First-principles data

Q: What does DFT-r2SCAN give for vanadium replacing Li in ferroelectric lithium niobate?
A: The unpaired electron count at charge +4 is 0.0, the unpaired electron count at charge +3 is 1, the unpaired electron count at charge +2 is 2, the unpaired electron count at charge +1 is 3 and the unpaired electron count at charge 0 is 2.

Q: What does r2SCAN+rVV10 give for the point defect Cu_Al in ordered AlSb0.75As0.25 in P-43m (ordered phase of the alloy) (remark: the spin is unsure)?
A: The unpaired electron count at charge -1 is 1 and the unpaired electron count at charge -2 is 0.0.

Q: What does DFT-r2SCAN give for the point defect Cl_i in ordered Mg0.5Zn0.5O in Pmc21 (ordered phase of the alloy) (remark: the spin is unsure; a lower state may be missing; the guest may have taken a host atom's site)?
A: The unpaired electron count at charge +1 is 0.0, the unpaired electron count at charge 0 is 1, the unpaired electron count at charge -1 is 0.0 and the local magnetic moment on the Cl atom in charge state 0, within its PAW sphere is 0.01 μB.

Q: What does r2SCAN+rVV10 give for the point defect Zr_Al in ordered AlSb0.5As0.5 in P-4m2 (ordered phase of the alloy)?
A: The unpaired electron count at charge +1 is 0.0 and the unpaired electron count at charge 0 is 1.

Task: estimate the DFT-r2SCAN result for the point defect Y_Sn in Zn2SnO4 (zinc orthostannate) in P4122.
Answer: unpaired electron count at charge +1 0.0, unpaired electron count at charge 0 1 and unpaired electron count at charge -1 0.0

Q: What does DFT-r2SCAN give for the point defect Rh_Al in YAG (YAG) in Ia-3d (site 16a, first coordination shell 6 × O, average site–O distance 1.92 Å) (remark: the spin is unsure)?
A: The unpaired electron count at charge +3 is 3, the unpaired electron count at charge +2 is 2, the unpaired electron count at charge +1 is 1, the unpaired electron count at charge 0 is 0.0, the unpaired electron count at charge -1 is 1 and the unpaired electron count at charge -2 is 2.

Task: estimate the DFT-r2SCAN result for Nb on Zr's site in ZrO2 in Pca21 (remark: the spin is unsure).
Answer: unpaired electron count at charge -4 1 and unpaired electron count at charge -5 0.0

Q: What does DFT-r2SCAN give for interstitial Co in Aurivillius-phase SrBi2Ta2O9 in Cmc21 (remark: a lower state may be missing)?
A: The unpaired electron count at charge +5 is 4, the unpaired electron count at charge +4 is 3, the unpaired electron count at charge +3 is 2, the unpaired electron count at charge +1 is 0.0, the unpaired electron count at charge -1 is 0.0 and the local magnetic moment on the Co atom in charge state +5, within its PAW sphere is 2.26 μB.

Task: estimate the DFT-r2SCAN result for interstitial P in rhombohedral BaTiO3 in R3m (remark: a lower state may be missing).
Answer: unpaired electron count at charge +5 0.0, unpaired electron count at charge +3 0.0 and unpaired electron count at charge +2 1

Task: estimate the DFT-r2SCAN result for the point defect Au_i in rutile germania (remark: the spin is unsure; a lower state may be missing).
Answer: unpaired electron count at charge +5 0.0, unpaired electron count at charge +4 1, unpaired electron count at charge +3 0.0, unpaired electron count at charge +2 1, unpaired electron count at charge +1 0.0 and local magnetic moment on the Au atom in charge state +4, within its PAW sphere 0.37 μB

Task: estimate the r2SCAN+rVV10 result for the point defect P_S in ordered GeSe0.25S0.75 in P-1 (ordered alloy, Wyckoff position 2i, coordinated by 3 Ge at an average distance of 2.44 Å).
Answer: unpaired electron count at charge 0 1, unpaired electron count at charge -1 0.0 and local magnetic moment on the P atom in charge state 0, within its PAW sphere 0.06 μB

Task: estimate the DFT-r2SCAN result for the point defect Pb_In in ordered In0.25Al0.75As in P-43m (ordered phase of the alloy).
Answer: unpaired electron count at charge +1 0.0, unpaired electron count at charge 0 1, unpaired electron count at charge -1 0.0 and local magnetic moment on the Pb atom in charge state 0, within its PAW sphere 0.10 μB